Calculated properties

According to HSE06@PBE, B4Ga3InO12 (space group No. 155) (-2.4% biaxial strain in (0001), no Poisson relaxation) has a calculated band-gap energy of 4.51 eV. At the r2SCAN level, ZrAs (space group P63/mmc) (started as NiAs type) shows a density of electronic states g(E) within roughly 0.2 eV on either side of the Fermi level of 0.542 states/eV per atom and an average Fermi velocity of 4.604 10⁵ m/s. At the PET-OMAD-S (machine-learned potential) level, 8H-SZn (space group No. 186) (+4.5% axial strain in the [0001] direction) shows a strain energy of 14.28 meV per atom and a uniaxial stress (+ tensile, − compressive) of 5.321 GPa. At the PBEsol level, LaIrGe (space group I41md) (-0.8% uniaxial strain along [001]) shows a density of electronic states g(E) within roughly 0.2 eV on either side of the Fermi level of 0.498 states/eV per atom, a strain energy of 0.206 meV per atom and a uniaxial stress (+ tensile, − compressive) of -0.847 GPa. According to r²SCAN+D3(BJ), lead antimonide (PbSb) (space group No. 123) (remark: doubtful) has a density of electronic states g(E) within roughly 0.2 eV on either side of the Fermi level of 0.585 states/eV per atom and an average Fermi velocity of 11.53 10⁵ m/s. According to PBEsol, CHfSiO6 (space group P1) (+1% biaxial strain in the (100) plane) has a unit-cell edge length a of 4.304 Å, a b lattice parameter of 5.085 Å, a cell length c of 5.313 Å, a D_calc of 4.859 g/cm3, a mean nearest-neighbour (NN) spacing of 1.523 Å and a minimum first-shell distance around C of 1.328 Å. At the r2SCAN level, GeSi5W3 (space group No. 8) (+1.5% axial strain in the [010] direction) shows a strain energy of 4.152 meV per atom and a uniaxial stress (+ tensile, − compressive) of 6.544 GPa. According to r²SCAN+rVV10, ReSSe (space group No. 160) (remark: doubtful: it relaxed to a cell whose proportions differ from the given one's by over 8%) has a C44 of 17.77 GPa. At the PET-OMAD-S (machine-learned potential) level, gallium aluminum phosphide (GaAl2P3) (space group No. 21) shows a cell volume per atom of 20.4 Å³ per atom. According to MACE-MPA-0 (machine-learned potential), W6Mo (space group R-3) (+1.5% biaxial strain in the (0001) plane) has a cell volume per atom of 16.2 Å³ per atom. At the PBE level, SnSi4C5 (space group P3m1) shows an electron effective mass of 0.35 m₀. According to PBEsol, ordered Sc0.5In0.5N (space group No. 12) has a unit-cell edge length a of 21.22 Å, a b lattice parameter of 3.228 Å, a cell length c of 5.598 Å, a D_calc of 6.538 g/cm3, a mean nearest-neighbour (NN) spacing of 2.263 Å and a β (conventional cell) of 95.79 °. According to MACE-MPA-0+D3(BJ) (machine-learned potential), Ag2Cs2GeO6Si (space group No. 5) has a compression modulus of 41 GPa. According to PBEsol, Ca3PSb (space group No. 25) (biaxially strained by -1.5% in the (010) plane) (remark: without LO-TO splitting) has a highest optical phonon frequency at Γ of 274 cm-1. According to HSE06, BiGe2SbTe5 (space group No. 8) (biaxially strained by -0.75% in the (001) plane) has a calculated band-gap energy of 0.28 eV. According to TPSS, MgCdSn2O6 (space group R3) has a calculated smallest valence-to-conduction band gap at the same k-point of 1.785 eV.